{"compound": "W(110) (clean surface)", "system": "bis(ethylbenzene)molybdenum adsorbed on a full inhibitor layer of aniline (bound by aniline → C6H6N* + ½ H2; 2.0 per nm²), less one molecule per cell,, 1.48 nm² of surface per supercell", "method": "rev-vdW-DF2//r2SCAN+rVV10", "remark": "not checked against measurements; a structure isn't fully relaxed", "molecular adsorption energy (negative if bound) [eV]": -3.01}
{"compound": "TiN (100), bare", "system": "HfI4 adsorbed, 1.16 nm² of surface per supercell", "method": "optB88-vdW//r2SCAN+rVV10", "remark": "not checked against measurements", "molecular adsorption energy (negative if bound) [eV]": -3.59}
{"compound": "Cu(111) (clean surface)", "system": "tetrakis(tert-butoxo)hafnium adsorbed on a full inhibitor layer of acetic acid (bound by AcOH → C2H3O2* + ½ H2; 6.7 per nm²), less one molecule per cell,, 1.48 nm² of surface per supercell", "method": "r2SCAN+rVV10", "remark": "not checked against measurements", "molecular adsorption energy (negative if bound) [eV]": -0.83}
{"compound": "amorphous SiO2 with 4.1 OH per 100 Å² of surface", "system": "bis(ethylcyclopentadienyl)ruthenium adsorbed on a full inhibitor layer of butyltrihydroxysilane (bound by Si(nBu)(OH)3 + H* → SiC4H11O2* + H2O; 2.8 per nm²), less one molecule per cell,, 1.45 nm² of surface per supercell", "method": "optB88-vdW//r2SCAN+rVV10", "remark": "not checked against measurements; one patch of a glass that a learned potential made; the slab has a lower form", "molecular adsorption energy (negative if bound) [eV]": -1.38}
{"compound": "Mo(110) (clean surface)", "system": "Mo(CO)6 adsorbed on a full inhibitor layer of butanethiol (bound by BuSH → C4H9S* + ½ H2; 5.9 per nm²), 1.54 nm² of surface per supercell", "method": "rev-vdW-DF2//r2SCAN+rVV10", "remark": "not checked against measurements", "molecular adsorption energy (negative if bound) [eV]": -0.31}
{"compound": "Ru(0001) (clean surface)", "system": "pentakis(dimethylamido)tantalum adsorbed on a full inhibitor layer of butanethiol (bound by BuSH → C4H9S* + ½ H2; 5.7 per nm²), less one molecule per cell,, 1.57 nm² of surface per supercell", "method": "rev-vdW-DF2//r2SCAN+rVV10", "remark": "not checked against measurements", "molecular adsorption energy (negative if bound) [eV]": -0.61}
{"compound": "amorphous Al2O3 with 7.2 OH per 100 Å² of surface", "system": "benzoic acid adsorbed, 1.11 nm² of surface per supercell", "method": "HSE06-D3(BJ)//r2SCAN+rVV10", "remark": "not checked against measurements; includes a surface proton's move; one patch of a glass that a learned potential made; the slab has a lower form", "molecular adsorption energy (negative if bound) [eV]": -1.62}
{"compound": "amorphous TiO2 with 4.1 OH per nm²", "system": "tricarbonyl(trimethylenemethane)ruthenium adsorbed on a full inhibitor layer of butylphosphonic acid (bound by BuPO3H2 + OH* → PC4H10O3* + H2O; 3.4 per nm²), less one molecule per cell,, 1.46 nm² cell", "method": "rev-vdW-DF2//r2SCAN+rVV10", "remark": "not checked against measurements; a better pose may have been missed; one patch of a glass that a learned potential made; the reference layer relaxed to a lower form", "molecular adsorption energy (negative if bound) [eV]": -0.47}
{"compound": "amorphous HfO2 with 6.7 OH per 100 Å² of surface", "system": "dichlorobis(cyclopentadienyl)hafnium adsorbed on a full inhibitor layer of (dimethylamino)trimethylsilane (bound by SiMe3(NMe2) + H* → SiC3H9* + C2H7N; 2.5 per nm²), 1.19 nm² of surface per supercell", "method": "r2SCAN+rVV10", "remark": "not checked against measurements; one patch of a glass that a learned potential made", "molecular adsorption energy (negative if bound) [eV]": -0.79}
{"compound": "hydroxylated monoclinic ZrO2(-111) with 4.5 bridging OH nm⁻²", "system": "MoCl5 adsorbed on a full inhibitor layer of acetic acid (bound by AcOH + OH* → C2H3O2* + H2O; 4.5 per nm²), 1.33 nm² of surface per supercell", "method": "r2SCAN+rVV10", "remark": "not checked against measurements", "molecular adsorption energy (negative if bound) [eV]": -0.70}
{"compound": "β-Si3N4(0001) with 6.0 OH/nm² and 6.0 NH/nm²", "system": "trimethoxy(propyl)silane adsorbed, 1.50 nm² of surface per supercell", "method": "HSE06-D3(BJ)//r2SCAN+rVV10", "remark": "not checked against measurements; the slab has a lower form", "molecular adsorption energy (negative if bound) [eV]": -1.05}
{"compound": "Co(0001) (clean surface)", "system": "tricarbonyl(trimethylenemethane)ruthenium adsorbed on a full inhibitor layer of 3-hexyne (bound by hexyne → C6H9* + ½ H2; 3.4 per nm²), less one molecule per cell,, 1.47 nm² of surface per supercell", "method": "r2SCAN+rVV10", "remark": "not checked against measurements; the reference layer relaxed to a lower form", "molecular adsorption energy (negative if bound) [eV]": -0.82}
{"compound": "Ge(100)-(2×1):H with one H per dimer atom", "system": "SiH2Cl2 adsorbed, 1.28 nm² of surface per supercell", "method": "r2SCAN+rVV10", "remark": "not checked against measurements", "molecular adsorption energy (negative if bound) [eV]": -0.30}
{"compound": "amorphous MoO3 with 4.1 OH per nm² (a model of molybdenum's native oxide)", "system": "tetrakis(dimethylamido)hafnium adsorbed on a full inhibitor layer of ethanol (bound by EtOH + OH* → C2H5O* + H2O; 3.4 per nm²), 1.46 nm² cell", "method": "rev-vdW-DF2//r2SCAN+rVV10", "remark": "not checked against measurements; includes a rearrangement of the surface; one patch of a glass that a learned potential made", "molecular adsorption energy (negative if bound) [eV]": -1.32}
{"compound": "4H-SiC(0001) with each outermost Si atom capped by a single OH", "system": "bis(ethylcyclopentadienyl)ruthenium adsorbed, 0.98 nm² of surface per supercell", "method": "HSE06-D3(BJ)//r2SCAN+rVV10", "remark": "not checked against measurements; on the hexagonally stacked one of this polytype's two terraces", "molecular adsorption energy (negative if bound) [eV]": -0.84}
{"compound": "amorphous Ta2O5 with 4.7 OH per 100 Å² of surface", "system": "tetraisopropoxohafnium adsorbed, 1.27 nm² of surface per supercell", "method": "r2SCAN+rVV10", "remark": "not checked against measurements; one patch of a glass that a learned potential made; the adsorbed molecule has a nearly broken bond; the slab has a lower form", "molecular adsorption energy (negative if bound) [eV]": -3.01}